Relaxed structures from a DFT study of a Si vacancy near the interface of HfO2/SiO2 on Si(110)

They can include metastable forms and reference structures, such as a clean host or a free molecule. Learned potentials proposed many of the starting structures, and made any amorphous part.

A periodic cell (H4Hf34O130Si121, charge +1, net moment 1 μB), relaxed in r2SCAN:
289
Lattice="10.8885 0 0 0 11.549 0 -0.6497 0.8591 35.8661" pbc="T T T"
O 10.639 7.694 0.026
Si 6.671 7.851 0.105
Si 2.673 5.346 0.198
Si 7.921 5.821 0.198
Si 2.672 9.964 0.218
Si 7.798 9.964 0.152
Si 6.665 3.839 0.277
Si 6.413 0.291 0.37
Si 8.032 1.945 0.396
Si 2.552 2.005 0.398
Si 1.004 3.786 0.442
Si 1.123 0.126 0.508
Si 10.395 7.772 1.713
Si 3.978 5.86 2.105
Si 5.319 7.827 2.078
Si 9.188 9.778 2.103
Si 5.35 3.926 2.245
Si 9.167 5.823 2.205
Si 3.91 9.728 2.191
Si 5.188 0.134 2.314
Si 9.358 1.989 2.311
Si 3.888 2.072 2.309
Si 10.608 3.956 2.359
Si 10.675 11.599 2.39
Si 1.066 7.798 3.776
Si 2.504 5.912 4.011
Si 6.566 7.804 4.098
Si 2.487 9.674 4.075
Si 7.944 9.713 4.115
Si 6.612 0.106 4.172
Si 7.963 2.027 4.2
Si 2.478 2.055 4.187
Si 1.148 3.992 4.207
Si 6.62 3.961 4.206
Si 7.936 5.899 4.182
Si 1.184 11.628 4.224
Si 10.709 7.813 5.894
Si 3.837 5.907 6.01
Si 5.216 7.811 6.028
Si 3.852 9.717 6.032
Si 9.319 9.72 6.04
Si 3.868 2.046 6.086
Si 9.338 2.047 6.121
Si 5.21 3.981 6.078
Si 10.683 3.991 6.145
Si 9.324 5.916 6.07
Si 5.213 11.655 6.057
Si 10.681 11.652 6.098
Si 1.167 7.834 7.895
Si 2.522 2.057 8.018
Si 7.946 2.059 8.037
Si 6.584 3.989 7.999
Si 2.526 5.902 7.997
Si 7.948 5.92 7.981
Si 6.556 7.819 7.966
Si 2.533 9.745 7.994
Si 7.934 9.732 7.977
Si 1.177 11.667 7.978
Si 6.577 11.673 7.98
Si 1.163 3.983 8.076
Si 10.648 11.669 9.821
Si 9.366 5.94 9.854
Si 5.207 7.828 9.908
Si 10.708 7.86 9.854
Si 9.302 9.754 9.905
Si 5.225 11.69 9.91
Si 3.851 2.08 9.969
Si 9.35 2.064 9.961
Si 5.264 3.977 9.954
Si 10.681 4.013 10.018
Si 3.865 5.881 9.976
Si 3.861 9.764 9.973
Si 1.077 11.688 11.711
Si 2.332 2.122 11.813
Si 6.81 3.977 11.765
Si 8.053 5.952 11.762
Si 1.188 7.826 11.803
Si 6.658 7.829 11.75
Si 6.625 11.718 11.792
Si 8.064 2.011 11.943
Si 2.502 5.902 11.945
Si 2.477 9.796 11.925
Si 7.995 9.774 11.887
Si 0.986 4.025 12.089
Si 5.328 4.058 13.497
Si 5.118 0.387 13.557
Si 3.795 2.295 13.575
Si -0.116 7.769 13.749
Si 5.352 7.971 13.669
Si 4.056 9.879 13.719
Si -0.164 11.696 13.674
Si 4.029 5.968 13.774
Si 9.245 5.974 13.774
Si 9.45 9.673 13.808
Si 9.183 1.873 14.094
Si 10.403 3.97 14.144
O 1.2 11.869 14.641
H 5.89 0.623 14.778
H 8.243 6.194 14.857
O 6.324 8.333 14.946
O 3.253 2.736 15.106
O 5.593 3.915 15.165
O 0.798 7.808 15.152
O 3.459 5.428 15.258
O 8.711 9.337 15.251
O 8.218 1.454 15.389
O 3.831 9.682 15.351
O 0.202 4.221 15.651
Si 4.071 3.991 15.826
Si 7.241 9.227 15.932
O 6.818 10.788 16.134
Si 1.232 11.546 16.218
O 0.401 10.163 16.349
Si 0.884 8.629 16.542
Si 7.605 0.579 16.642
Si 3.418 9.901 16.882
O 2.682 11.348 16.892
O 0.509 1.166 17.006
Si -0.157 4.505 17.198
O 2.378 8.678 17.169
O 4.027 3.898 17.417
O 9.377 5.391 17.366
O 7.169 8.485 17.35
O 6.544 1.438 17.542
O 8.79 11.648 17.643
O -0.09 8.044 17.663
O 10.409 3.171 18.047
O 1.037 5.267 17.988
O 4.496 9.919 18.09
Si 0.487 1.941 18.403
Si 8.639 5.776 18.732
O 7.046 5.906 18.681
O 1.941 2.341 19.016
Si 6.53 1.836 19.125
O 8.981 7.355 19.178
Hf 6.858 7.963 19.201
Si 10.48 8.032 19.231
O 7.315 3.205 19.364
Hf 3.664 3.749 19.353
Hf 9.135 11.162 19.511
O -0.091 1.024 19.645
Si 1.249 5.567 19.592
O 4.784 7.943 19.698
Si 4.225 9.518 19.663
O 5.022 2.09 19.77
O 2.838 5.595 19.81
O 7.72 9.65 19.895
O 7.28 0.648 19.986
O 0.597 7.016 19.974
O 10.386 9.469 19.974
O 9.005 5.021 20.12
O 2.733 9.835 20.149
O 0.583 4.409 20.5
O 5.028 4.822 20.526
O 5.234 10.186 20.737
Hf 7.006 4.588 20.757
Hf 1.624 1.502 21.086
O 3.007 2.996 21.144
O 6.716 6.764 21.057
Hf 4.521 6.689 21.457
Hf 6.921 10.798 21.616
O 9.045 11.323 21.553
O 3.192 0.524 21.815
Hf 4.606 2.153 21.992
Hf 10.116 4.717 21.956
O 0.736 11.241 22.012
O 6.405 3.108 22.102
O 9.559 7.476 22.127
O 3.11 8.008 22.053
Hf 2.502 10.038 22.163
Hf 10.004 9.472 22.255
O 8.089 5.066 22.569
O 7.804 9.248 22.625
O 5.68 12.057 22.65
O 9.471 2.925 22.719
O 1.038 2.206 22.847
O 3.43 5.619 22.824
Hf 7.755 7.157 22.866
O 0.546 5.592 23.039
O 0.961 8.822 22.968
O 5.625 7.447 23.158
Hf 10.165 0.924 23.265
Hf 1.804 7.028 23.491
O 3.787 2.946 23.743
Hf 7.609 2.965 23.788
O 3.796 10.062 23.798
O 8.261 1.025 23.93
O 9.815 10.535 23.918
O 6.022 4.741 24.517
Hf 4.055 4.891 24.56
Hf 4.964 11.734 24.59
Hf 4.904 8.545 24.678
O 6.295 10.187 24.67
Hf 1.918 2.37 24.758
O 8.383 6.755 24.816
O 6.084 1.919 24.853
O 3.355 7.159 24.875
O 0.208 1.211 25.05
O 3.125 0.851 25.28
O 2.134 4.351 25.315
O 0.714 6.888 25.431
Hf 8.291 10.615 25.427
O 8.004 3.564 25.687
O 9.694 9.272 26.036
Hf 7.203 5.49 26.087
O 5.917 7.15 26.064
Hf 9.82 7.4 26.196
O 8.907 12.1 26.513
O 5.214 11.856 26.645
O 3.971 5.492 26.699
O 4.544 9.296 26.665
Hf 6.496 2.355 26.787
Hf 1.817 5.761 26.837
O 1.613 2.154 26.918
O 7.389 9.969 27.123
Hf -0.096 12.144 27.1
O 4.462 2.626 27.261
Hf 3.255 0.892 27.439
O 8.606 6.226 27.431
O 1.746 10.925 27.416
O 6.335 4.277 27.493
Hf 4.534 7.427 27.539
O 0.172 4.841 27.659
O 2.496 7.606 27.665
Hf 5.75 10.337 27.966
O -0.137 7.567 28.103
Hf 1.183 9.125 28.32
Hf 4.46 4.292 28.428
O 6.85 1.4 28.481
O -0.413 1.863 28.51
O 2.506 4.646 28.518
O -0.472 10.478 28.575
Hf 1.051 3.164 28.721
O 5.449 8.608 29.012
Hf 9.809 5.863 29.115
O 5.037 6.15 29.089
O 4.279 11.532 29.055
O 2.635 1.948 29.31
O 8.231 4.873 29.871
O 8.199 11.351 29.901
Si 7.371 1.186 29.994
Si 9.68 10.731 30.005
O 1.849 9.036 30.119
O 0.187 4.445 30.204
O 4.77 3.398 30.294
O 8.327 2.362 30.526
Hf 4.146 1.27 30.594
Hf 5.526 7.34 30.698
O 9.487 9.369 30.798
O -0.183 11.677 30.832
O 6.073 1.001 30.936
O 9.799 6.877 30.867
Si 8.156 3.86 31.117
O 7.339 7.803 31.311
O 4.093 8.437 31.441
Si 8.927 8.06 31.543
Si 2.501 8.575 31.535
Si 5.219 4.133 31.713
O 4.924 5.694 31.741
O 0.515 2.47 31.792
Si 0.036 4.02 31.775
O 6.794 3.917 31.983
O 1.86 7.161 32.018
O 3.356 11.906 32.143
Si -0.09 1.008 32.159
O 9.371 4.13 32.183
O 4.347 3.154 32.724
O 2.098 9.62 32.692
O 9.326 1.095 32.834
O 1.003 4.843 32.773
Si 2.369 11.136 33.144
O 9.154 8.393 33.153
O 0.944 11.889 33.202
Si 1.366 6.33 33.282
O 0.118 6.942 34.096
Si 4.243 3.002 34.338
Si 8.895 1.089 34.38
O 2.502 6.297 34.504
Si 9.641 7.682 34.516
O 2.89 11.028 34.704
O 8.095 11.262 34.725
O 8.078 2.432 34.793
O 2.69 2.941 34.811
H 5.065 8.658 34.825
O 4.951 1.64 34.864
O 4.938 4.346 34.936
O 8.481 6.62 34.935
H -0.474 4.503 35.085
O -0.625 1.162 35.207

A periodic cell (H4Hf34O130Si121, charge +2), relaxed in r2SCAN:
289
Lattice="10.8885 0 0 0 11.549 0 -0.6497 0.8591 35.8661" pbc="T T T"
Si 6.675 7.977 0.139
Si 8.016 6.013 0.2
Si 6.695 4.002 0.254
Si 7.819 10.059 0.256
Si 2.743 10.304 0.254
Si 8.038 2.076 0.416
Si 2.561 2.189 0.422
Si 0.927 3.872 0.446
Si 1.082 0.329 0.496
Si 6.436 0.409 0.462
Si 3.684 6.083 1.914
Si 5.222 4.198 2.148
Si 5.238 7.91 2.061
Si 3.901 9.853 2.24
Si 9.192 9.922 2.217
Si 3.879 2.251 2.332
Si 9.201 5.94 2.26
Si 10.67 0.205 2.416
Si 5.161 0.296 2.371
Si 9.328 2.127 2.355
Si 10.625 4.054 2.42
Si 10.366 7.933 2.51
Si 2.505 6.024 4.044
Si 6.514 4.123 4.149
Si 6.503 7.914 4.096
Si 6.57 0.235 4.24
Si 2.482 2.207 4.223
Si 7.883 2.179 4.203
Si 7.891 6.023 4.223
Si 1.115 7.937 4.162
Si 7.887 9.825 4.203
Si 2.489 9.851 4.159
Si 1.174 0.242 4.255
Si 1.129 4.128 4.275
Si 3.822 6.015 6.046
Si 5.202 0.228 6.14
Si 10.639 0.24 6.114
Si 3.853 2.171 6.129
Si 9.277 2.182 6.134
Si 5.199 4.1 6.1
Si 9.278 6.021 6.124
Si 5.196 7.919 6.062
Si 10.644 7.934 6.137
Si 3.853 9.846 6.101
Si 9.277 9.853 6.118
Si 10.653 4.103 6.194
Si 1.142 0.23 7.998
Si 6.561 4.084 8.029
Si 2.511 5.993 8.042
Si 7.918 6.011 8.04
Si 1.161 7.934 8.04
Si 6.539 7.921 7.996
Si 2.508 9.858 8.046
Si 6.56 0.238 8.057
Si 2.501 2.157 8.053
Si 7.931 2.163 8.08
Si 1.136 4.084 8.121
Si 7.903 9.84 8.052
Si 9.35 6.024 9.902
Si 5.188 7.912 9.934
Si 10.629 11.754 9.852
Si 3.827 2.166 10.007
Si 9.334 2.153 10.003
Si 5.247 4.054 9.986
Si 3.855 5.96 10.012
Si 10.682 7.944 9.957
Si 9.282 9.844 9.965
Si 3.847 9.856 10.016
Si 5.208 11.779 9.981
Si 10.668 4.094 10.067
Si 1.065 11.752 11.736
Si 2.308 2.187 11.837
Si 6.796 4.043 11.791
Si 8.036 6.015 11.806
Si 6.648 7.901 11.764
Si 1.188 7.892 11.861
Si 7.984 9.842 11.946
Si 6.611 11.792 11.864
Si 8.056 2.078 11.985
Si 2.493 5.962 11.981
Si 2.473 9.863 11.968
Si 0.971 4.095 12.127
Si 5.311 4.112 13.517
Si 5.099 0.457 13.625
Si 3.769 2.358 13.594
Si 5.346 8.018 13.681
Si -0.162 11.734 13.705
Si 4.016 6.028 13.807
Si 9.235 6.016 13.815
Si -0.112 7.796 13.791
Si 4.058 9.937 13.762
Si 9.458 9.707 13.852
Si 9.182 1.912 14.127
Si 10.4 4.008 14.173
O 1.214 11.89 14.651
H 5.812 0.742 14.873
H 8.236 6.237 14.898
O 6.346 8.343 14.935
O 3.227 2.802 15.115
O 5.58 3.962 15.176
O 0.824 7.805 15.169
O 3.458 5.486 15.287
O 8.731 9.337 15.285
O 8.21 1.473 15.398
O 3.844 9.682 15.379
O 0.236 4.243 15.653
Si 4.06 4.04 15.852
Si 7.247 9.231 15.946
O 6.817 10.794 16.092
Si 1.244 11.549 16.228
O 0.423 10.158 16.335
Si 7.603 0.572 16.642
Si 0.904 8.628 16.561
Si 3.43 9.908 16.914
O 2.694 11.356 16.902
O 0.498 1.157 17.005
Si -0.125 4.51 17.207
O 2.392 8.683 17.194
O 4.026 3.918 17.432
O 9.405 5.39 17.355
O 7.163 8.486 17.354
O 6.532 1.412 17.539
O 8.788 11.623 17.627
O -0.086 8.039 17.66
O 10.43 3.171 18.04
O 1.074 5.267 17.986
O 4.516 9.922 18.107
Si 0.49 1.929 18.407
Si 8.652 5.754 18.721
O 7.061 5.883 18.653
O 1.951 2.307 19.009
Si 6.532 1.8 19.126
O 8.994 7.33 19.173
Hf 6.865 7.93 19.206
Si 10.489 8.01 19.23
O 7.329 3.165 19.349
Hf 3.67 3.72 19.37
Hf 9.138 11.133 19.502
O -0.096 1.005 19.638
Si 1.274 5.559 19.596
O 4.791 7.903 19.674
Si 4.243 9.48 19.672
O 5.025 2.055 19.762
O 2.861 5.58 19.832
O 7.736 9.616 19.891
O 7.283 0.608 19.979
O 0.621 7.008 19.967
O 10.399 9.449 19.965
O 9.016 4.984 20.098
O 2.75 9.801 20.147
O 0.598 4.392 20.478
O 5.046 4.779 20.517
Hf 7.023 4.545 20.744
O 5.258 10.12 20.754
O 6.73 6.726 21.037
Hf 1.645 1.441 21.073
O 3.018 2.948 21.142
Hf 4.529 6.641 21.444
O 9.063 11.281 21.538
Hf 6.946 10.751 21.622
O 3.211 12.022 21.818
Hf 10.128 4.667 21.938
Hf 4.62 2.102 21.988
O 3.125 7.959 22.037
O 0.755 11.19 21.991
O 6.422 3.054 22.075
O 9.578 7.425 22.101
Hf 10.03 9.42 22.236
Hf 2.52 9.985 22.165
O 8.103 5.019 22.543
O 7.838 9.202 22.625
O 5.694 12.005 22.634
O 9.479 2.874 22.696
O 1.048 2.161 22.816
O 3.444 5.565 22.807
Hf 7.774 7.109 22.846
O 0.558 5.536 23.022
O 0.978 8.767 22.955
O 5.643 7.387 23.148
Hf 10.177 0.875 23.231
Hf 1.821 6.967 23.473
O 3.803 2.895 23.727
Hf 7.619 2.898 23.762
O 3.812 9.988 23.796
O 8.264 0.956 23.886
O 9.848 10.487 23.896
O 6.038 4.667 24.486
Hf 4.071 4.84 24.548
O 6.313 10.107 24.637
Hf 4.993 11.659 24.569
Hf 1.95 2.303 24.725
Hf 4.92 8.472 24.675
O 6.092 1.854 24.824
O 8.399 6.682 24.785
O 3.374 7.082 24.862
O 0.227 1.149 25.009
O 3.157 0.769 25.24
O 2.16 4.281 25.303
O 0.749 6.825 25.393
Hf 8.311 10.528 25.377
O 8.019 3.487 25.663
Hf 7.218 5.41 26.05
O 5.936 7.067 26.045
O 9.725 9.187 25.985
Hf 9.849 7.318 26.151
O 8.914 12.012 26.472
O 5.257 11.765 26.629
O 3.99 5.421 26.694
O 4.59 9.21 26.677
Hf 6.507 2.291 26.755
Hf 1.843 5.709 26.82
O 1.653 2.04 26.856
Hf -0.076 12.03 27.034
O 7.422 9.854 27.069
O 4.469 2.544 27.221
Hf 3.296 0.781 27.394
O 8.631 6.132 27.389
O 1.772 10.821 27.378
O 6.333 4.211 27.456
Hf 4.585 7.338 27.545
O 0.204 4.709 27.565
O 2.551 7.543 27.664
O -0.06 7.422 28.031
Hf 5.817 10.239 27.962
Hf 1.207 9.029 28.285
Hf 4.467 4.189 28.415
O 6.82 1.39 28.479
O -0.37 1.724 28.466
O 2.52 4.571 28.498
O -0.483 10.374 28.476
Hf 1.091 3.043 28.611
Hf 9.836 5.682 29.02
O 5.549 8.501 29.013
O 4.298 11.418 29.034
O 5.065 6.042 29.092
O 2.673 1.848 29.255
O 8.289 4.668 29.808
O 8.08 11.19 29.754
Si 9.565 10.56 29.854
Si 7.336 1.07 29.967
O 0.194 4.228 30.1
O 1.851 8.996 30.101
O 4.78 3.277 30.294
O 8.366 2.164 30.534
O 9.334 9.138 30.507
Hf 4.125 1.143 30.565
O 9.846 6.702 30.74
Hf 5.574 7.212 30.694
O -0.374 11.433 30.825
O 6.054 0.883 30.932
Si 8.231 3.688 31.078
O 7.389 7.574 31.404
Si 8.984 7.877 31.422
O 4.095 8.28 31.394
Si 2.504 8.425 31.476
O 0.516 2.183 31.684
Si 0.129 3.754 31.655
Si 5.282 4.013 31.692
O 4.986 5.572 31.738
O 1.819 6.993 31.833
O 6.863 3.787 31.94
Si -0.195 0.794 32.11
O 9.479 3.934 32.123
O 3.257 11.793 32.114
O 1.317 4.485 32.493
O 2.146 9.419 32.708
O 9.26 1.02 32.848
O 4.415 3.087 32.758
Si 1.346 6.017 33.005
O 9.46 8.314 32.968
Si 2.285 10.97 33.083
O 0.811 11.621 33.158
O -0.197 6.164 33.492
Si 9.933 7.39 34.2
Si 8.901 1.175 34.396
Si 4.288 3.075 34.366
O 2.215 6.343 34.376
O 2.786 10.944 34.69
O 8.035 2.49 34.807
H 5.133 8.805 34.81
O 2.737 3.094 34.864
O 5.041 4.426 34.882
O 8.196 11.341 34.897
O 4.92 1.701 34.978
O 8.61 6.902 34.995
O -0.567 1.401 35.126
H 10.167 4.361 35.273
O 0.207 7.861 35.337
Si 1.391 6.717 35.759

A periodic cell (H4Hf34O130Si121, charge +2), relaxed in r2SCAN:
289
Lattice="10.8885 0 0 0 11.549 0 -0.6497 0.8591 35.8661" pbc="T T T"
Si 2.6 9.964 0.048
Si 1.164 3.89 0.101
Si 6.797 4.022 0.229
Si 7.993 6.135 0.256
Si 6.647 8.054 0.269
Si 2.639 2.11 0.412
Si 7.913 10.069 0.392
Si 1.191 0.251 0.51
Si 6.526 0.415 0.516
Si 8.122 2.099 0.478
O 0.546 7.88 0.997
Si 5.408 4.072 2.215
Si -0.037 4.211 2.193
Si 5.311 8.013 2.214
Si 3.809 9.831 2.17
Si 3.932 2.213 2.346
Si 9.534 2.226 2.309
Si 9.249 5.962 2.276
Si 9.26 9.918 2.349
Si 5.16 0.225 2.353
Si 10.744 0.212 2.415
Si 10.528 7.919 2.401
Si 4.177 6.016 2.551
Si 6.624 0.26 4.212
Si 2.538 2.209 4.237
Si 8.039 2.179 4.175
Si 1.189 4.133 4.211
Si 6.644 4.093 4.249
Si 2.556 6.037 4.233
Si 7.974 6.009 4.232
Si 1.142 7.947 4.229
Si 6.626 7.944 4.212
Si 2.525 9.845 4.168
Si 1.223 0.247 4.273
Si 7.963 9.88 4.285
Si 10.712 0.246 6.147
Si 5.27 0.261 6.133
Si 5.261 4.08 6.148
Si 5.266 7.939 6.12
Si 3.92 9.868 6.097
Si 3.894 2.174 6.156
Si 9.348 2.182 6.157
Si 10.713 4.109 6.157
Si 3.925 6.019 6.192
Si 9.342 6.027 6.151
Si 10.711 7.94 6.178
Si 9.347 9.868 6.192
Si 1.204 0.242 8.031
Si 6.609 0.253 8.07
Si 2.55 2.172 8.081
Si 7.989 2.17 8.095
Si 1.183 4.089 8.114
Si 6.623 4.089 8.077
Si 2.55 6.004 8.121
Si 7.97 6.021 8.054
Si 6.599 7.94 8.053
Si 1.211 7.952 8.082
Si 2.573 9.87 8.053
Si 7.958 9.861 8.099
Si 9.396 6.038 9.923
Si 10.678 11.764 9.875
Si 5.253 0.248 9.994
Si 3.872 2.18 10.033
Si 9.384 2.162 10.019
Si 5.293 4.064 10.021
Si 5.229 7.925 9.966
Si -0.158 7.962 9.988
Si 3.892 9.874 10.035
Si 9.329 9.86 10.012
Si -0.181 4.107 10.06
Si 3.903 5.97 10.074
Si 6.839 4.059 11.823
Si 8.075 6.031 11.82
Si 6.688 7.917 11.79
Si 1.102 11.769 11.761
Si 2.342 2.204 11.854
Si 1.228 7.907 11.891
Si 6.649 11.812 11.881
Si 8.098 2.093 11.996
Si 2.524 5.973 12.018
Si 2.509 9.881 11.98
Si 8.015 9.861 11.976
Si 1.002 4.107 12.132
Si 5.35 4.128 13.546
Si 5.128 0.477 13.636
Si 3.8 2.38 13.61
Si 5.371 8.031 13.691
Si -0.136 11.745 13.723
Si 4.048 6.041 13.835
Si 9.264 6.032 13.831
Si -0.083 7.81 13.805
Si 4.09 9.955 13.77
Si 9.486 9.72 13.875
Si 9.21 1.925 14.139
Si 10.425 4.021 14.179
O 1.241 11.891 14.669
H 5.83 0.775 14.887
H 8.263 6.252 14.913
O 6.372 8.352 14.943
O 3.252 2.821 15.13
O 5.609 3.974 15.208
O 0.851 7.815 15.184
O 3.492 5.506 15.319
O 8.759 9.35 15.309
O 8.22 1.495 15.401
O 3.859 9.702 15.385
O 0.26 4.254 15.661
Si 4.086 4.054 15.873
Si 7.268 9.243 15.951
O 6.831 10.804 16.087
Si 1.259 11.554 16.246
O 0.437 10.165 16.36
Si 7.602 0.591 16.636
Si 0.921 8.634 16.575
Si 3.444 9.918 16.919
O 2.706 11.365 16.925
O 0.503 1.163 17.013
Si -0.115 4.517 17.211
O 2.411 8.69 17.204
O 9.416 5.397 17.356
O 7.17 8.493 17.354
O 6.516 1.417 17.528
O 4.037 3.924 17.453
O 8.786 11.651 17.627
O -0.073 8.034 17.665
O 10.428 3.179 18.041
O 1.085 5.267 17.999
O 4.531 9.924 18.113
Si 0.481 1.934 18.413
O 7.054 5.883 18.634
Si 8.644 5.755 18.713
O 1.941 2.31 19.02
Si 6.508 1.8 19.117
O 8.985 7.331 19.168
Hf 6.85 7.927 19.194
Si 10.479 8.01 19.228
O 7.308 3.163 19.339
Hf 3.65 3.712 19.379
Hf 9.121 11.141 19.496
O -0.109 1.012 19.643
Si 1.268 5.564 19.61
O 4.772 7.89 19.664
Si 4.225 9.466 19.666
O 5.002 2.051 19.762
O 2.853 5.586 19.859
O 7.719 9.622 19.869
O 7.258 0.606 19.967
O 0.607 7.009 19.976
O 10.382 9.452 19.957
O 9.001 4.983 20.093
O 2.73 9.79 20.132
O 0.589 4.389 20.48
O 5.03 4.765 20.521
Hf 7.008 4.539 20.736
O 5.231 10.1 20.757
O 6.709 6.711 21.016
Hf 1.624 1.446 21.082
O 3.001 2.948 21.16
Hf 4.495 6.625 21.426
O 9.039 11.29 21.532
Hf 6.92 10.744 21.599
O 3.192 12.017 21.8
Hf 10.11 4.661 21.932
Hf 4.603 2.092 21.996
O 3.095 7.95 22.025
O 0.734 11.185 21.987
O 6.408 3.041 22.06
O 9.562 7.417 22.078
Hf 2.502 9.982 22.149
Hf 10.007 9.41 22.21
O 8.087 5.011 22.547
O 7.809 9.187 22.572
O 5.678 11.992 22.625
O 9.464 2.856 22.674
O 1.029 2.141 22.841
O 3.409 5.561 22.812
Hf 7.748 7.117 22.812
O 0.953 8.769 22.947
O 0.533 5.534 23.015
O 5.616 7.388 23.115
Hf 10.154 0.857 23.23
Hf 1.793 6.971 23.462
O 3.758 2.871 23.74
Hf 7.606 2.898 23.739
O 3.807 9.997 23.767
O 8.263 0.965 23.93
O 9.788 10.458 23.87
O 5.986 4.688 24.446
Hf 4.018 4.812 24.544
Hf 4.891 8.469 24.635
O 6.315 10.099 24.616
Hf 5.013 11.65 24.573
Hf 1.928 2.256 24.747
O 6.054 1.876 24.768
O 8.359 6.772 24.766
O 3.332 7.114 24.853
O 0.217 1.065 25.012
O 3.161 0.715 25.264
O 2.087 4.242 25.305
O 0.691 6.801 25.384
Hf 8.313 10.522 25.389
O 7.974 3.514 25.639
Hf 7.178 5.448 25.994
O 5.874 7.062 26.017
O 9.813 9.264 26.016
Hf 9.819 7.379 26.134
O 8.89 11.977 26.527
O 4.555 9.22 26.641
O 5.355 11.788 26.641
Hf 6.447 2.35 26.707
O 3.886 5.421 26.667
Hf 1.753 5.673 26.814
O 1.608 1.973 26.868
O 7.414 9.699 27.016
Hf -0.073 11.955 27.047
O 4.393 2.547 27.136
O 8.603 6.144 27.34
Hf 3.286 0.735 27.388
O 6.22 4.289 27.362
Hf 4.498 7.325 27.496
O 1.777 10.759 27.495
O 0.139 4.628 27.563
O 2.485 7.539 27.683
Hf 5.826 10.167 27.922
O -0.078 7.374 28.006
Hf 4.393 4.157 28.374
Hf 1.16 8.953 28.42
O -0.377 1.633 28.505
O 2.452 4.534 28.48
O -0.508 10.33 28.492
O 6.742 1.775 28.552
Hf 1.041 2.991 28.637
Hf 9.777 5.639 28.959
O 5.421 8.481 29.001
O 4.343 11.402 28.992
O 4.93 6.022 29.053
O 2.661 1.809 29.216
O 7.935 11.293 29.448
O 8.256 4.594 29.72
Si 9.347 10.533 29.722
Si 7.274 1.158 29.922
O 0.179 4.242 30.128
O 8.834 9.089 30.145
O 4.679 3.263 30.272
O 1.598 8.665 30.313
Hf 4.128 1.129 30.513
O 8.362 2.127 30.6
O 9.75 6.758 30.626
Hf 5.371 7.161 30.667
O 6.046 0.877 30.926
O 10.198 11.284 30.875
Si 8.154 3.68 31.035
Si 8.739 7.873 31.178
O 7.212 7.379 31.299
O 3.942 8.233 31.46
O 0.344 2.143 31.59
Si -0.007 3.733 31.661
Si 5.184 3.997 31.664
O 4.804 5.534 31.723
Si 2.368 8.3 31.71
O 6.775 3.833 31.851
O 3.185 11.762 31.971
O 9.354 3.978 32.104
Si -0.347 12.295 32.059
O 1.877 6.941 32.487
O 9.15 8.541 32.644
O 0.998 4.468 32.698
O 4.43 3.035 32.767
O 2.069 9.446 32.824
O 9.191 1.002 32.916
Si 2.255 11.036 33.039
O 0.739 11.602 33.044
Si 1.011 5.933 33.379
O -0.513 6.456 33.493
Si 9.65 7.801 33.965
Si 4.401 3.018 34.38
Si 8.966 1.15 34.486
O 2.825 11.193 34.578
O 8.089 2.456 34.879
O 2.868 2.969 34.888
O 5.11 4.403 34.895
O 5.128 1.684 34.959
O 1.394 5.814 34.994
O 8.481 7.367 34.983
H 5.075 8.918 34.961
O 8.335 11.289 35.036
O -0.472 1.395 35.138
H 10.245 4.291 35.151
Si 0.364 9.091 35.374
